The (C_Si + Te_Si) complex in silicon (charge +1, spin 1/2, about C3v symmetry, nucleus: Te with 3 Si at 2.58 Å, part of the defect, 2.97 Å from the atom with the most spin) was studied in PBEsol on HSE06 geometries (remark: sensitive to the k-mesh; rough, as it's sensitive to the k-mesh; the isotropic part lacks core polarization; in a test radical the isotropic part was over 25% off the all-electron value), where its ¹²⁵Te isotropic hyperfine parameter a equals -867 MHz and its anisotropic ¹²⁵Te hyperfine constant b (A∥ = a + 2b) equals -10.8 MHz.